Computed values

Task: estimate the HISS result for LaYS3(010) surface [P21/m] (thickness t = 11.9 Å).
Answer: ionization potential 6.18 eV